Computed values

Q: What does DFT (r2SCAN) give for Cu$_{2}$SrBa (Pmmn) (element: Ga)?
A: The average binding energy of interstitial Ga is 0.760 eV/atom, the ΔV/V$_{0}$ on Ga insertion is 12.7 %, the number of Ga atoms inserted per formula unit is 1 and the energy of the Ga-filled structure relative to competing phases is 77 meV atom⁻¹.